Computed values

Calculations on the neutral K_{i} defect in K2NiBr5 (I4mm) (supercell of 32 atoms) with hybrid DFT (HSE06) yield a theoretical largest gap near E_F of 0.998 eV and a total spin magnetic moment of the cell of 5 Bohr magnetons.

With rev-vdW-DF2, we obtain for the Sb_{Pt} defect in ZrSnPtSe6 (P3m1) (site fraction 1/4) an electronic DOS in a window of about ±0.4 eV centered on the Fermi energy of 0.274 states/eV per atom.

Calculations on Co13Pt3 (P-6m2) with DFT (r2SCAN) yield an electronic DOS in a window of about ±0.4 eV centered on the Fermi energy of 0.822 states/eV per atom, a spin polarisation near the Fermi level of -69.03 % and a largest on-site spin moment of 2.060 Bohr magnetons.

Calculations on the neutral V_{Ga} defect (site 2 of 3) in InGa3Al2As6 (Pm) (48-atom supercell, elemental reference states) with DFT (r2SCAN) (remark: doubtful) yield a defect formation enthalpy ΔH_f of 3.87 eV.

Calculations on a (100)-oriented surface of Ga4GeSb2Te (I-42m) (15.1 Å thick) with DFT (LDA) yield a theoretical VBM–CBM gap of 0.33 eV.

Calculations on a two-dimensional crystal of GeI2 (R-3m) (3L) with hybrid DFT (HSE06) yield a conduction band minimum below the vacuum level of 3.54 eV.

Calculations on the (100) surface of ScMnSi (P4/nmm) (9.4 Å film) with hybrid DFT (HSE06) yield a total magnetic moment per atom of 1.06 μ_B/atom.

With hybrid DFT (HSE06), we obtain for the (010) surface of ScRh6Ga5 (Cmmm) (19.2 Å film) an electronic DOS in a window of about ±0.2 eV centered on the Fermi energy of 0.236 states/eV per atom.

Calculations on HfZr2S6 (P-31m) with rev-vdW-DF2 yield a theoretical VBM–CBM gap of 0.78 eV.

Calculations on IrGaO4 (I41md) with DFT (PBEsol) yield a mean atomic volume of 10.3 Å³ per atom.

With HSE03, we obtain for Zr5Pb3Te (P63/mcm) an electronic DOS in a window of about ±0.4 eV centered on the Fermi energy of 0.407 states/eV per atom.

Calculations on the Sn_{P} defect in yavapaiite-type SrGeP2O8 (C2/m) (site fraction 1/8) with HLE16 yield a total spin magnetic moment of the cell of 0.998 Bohr magnetons and a largest on-site spin moment of 0.785 Bohr magnetons.

With PET-OMAD-S (machine-learned potential), we obtain for Ta2MoGa2 (P4/mbm) a lowest Γ-point phonon frequency excluding acoustic modes (imaginary reported as negative) of 65.70 1/cm.

With hybrid DFT (HSE06), we obtain for a (110)-oriented surface of Mg3Zn2Sn (P4/mmm) (9.4 Å thick) an electronic DOS in a window of about ±0.2 eV centered on the Fermi energy of 0.303 states/eV per atom.

Calculations on a (11-20)-oriented surface of HfTiPd4Al2 (P-6m2) (4.2 Å thick) with hybrid DFT (HSE06) yield a theoretical VBM–CBM gap of 0.00 eV.

With DFT (PBEsol), we obtain for orthorhombic CoSe2 (Pnnm) a heat of formation of -0.37 eV/atom. Measurements on CoSe2 (Pa-3) find a formation enthalpy of -105.5 kJ/mol (298.15 K, selected mean of calorimetric and electrochemical cell values).

With AM05, we obtain for the Sb_{Sn} defect (site 2 of 3) in MgLa2Sn8 (Cmmm) (site fraction 1/24) an electronic DOS in a window of about ±0.4 eV centered on the Fermi energy of 0.540 states/eV per atom.

Calculations on a (110)-oriented surface of CoCu2Al2 (I4mm) (6.3 Å thick) with DFT (PBEsol) yield an electronic DOS in a window of about ±0.2 eV centered on the Fermi energy of 0.645 states/eV per atom and a largest on-site spin moment of 0.472 Bohr magnetons.

Calculations on ZnGa2SiAs4 (I-42m) with hybrid DFT (HSE06) yield a theoretical largest gap near E_F of 1.699 eV and a theoretical ε(lowest unoccupied) − ε(highest occupied) of 1.699 eV.

With BEEF-vdW, we obtain for YRh2Ga2 (P4/nmm) an electronic DOS in a window of about ±0.2 eV centered on the Fermi energy of 0.528 states/eV per atom.

With rev-vdW-DF2, we obtain for the neutral V_{Se} defect (next to 2 Bi, 2 Se and 3 Sr) in SrAuBiSe3 (P21/m) (24-atom supercell, elemental reference states) (remark: doubtful: it includes the strain energy of another functional's geometry) a defect formation enthalpy ΔH_f of 1.94 eV.

With DFT (r2SCAN), we obtain for a (110)-oriented surface of half-Heusler HfRhAs (8.5 Å thick) an average nearest-neighbor distance of 2.551 angstrom, a separation of the film's two opposite outermost atomic planes of 6.532 angstrom and a shortest interatomic distance of 2.501 angstrom.

With DFT (r2SCAN), we obtain for the Pb_{Sn} defect in Fe2CoSn (F-43m) (site fraction 1/8) a lattice parameter a of 5.992 angstrom, an average nearest-neighbor distance at the 8-coordinate dopant site of 2.624 angstrom and a change in cell volume per atom of 0.960 %.

With DFT (r2SCAN), we obtain for a (110)-oriented surface of Hf5Mn4Ru (P4/mmm) (4.4 Å thick) an electronic DOS in a window of about ±0.2 eV centered on the Fermi energy of 0.908 states/eV per atom, a spin polarisation near the Fermi level of -33.73 % and a largest on-site spin moment of 3.529 Bohr magnetons.